| Crystal | System | Method | Result |
|---|---|---|---|
| gaseous Ru(acac)3 | acac: acetylacetonate | PBE0-D3(BJ) | shortest Ru-O distance from centre to ligand 1.992 Å; longest center-to-ligand Ru-O distance 2.015 Å; q_IAO(Ru) of the central atom 1.28 e; net Bader charge on the Ru center 1.72 e |
| gaseous RuO2(OH)2 | name: dihydroxodioxoruthenium | ωB97X-D3(BJ) | shortest center-to-ligand Ru-O distance 1.647 Å; center-to-ligand d_max(Ru–O) 1.874 Å; min ∠O-Ru-O 83 °; largest ∠O–Ru–O 125 ° |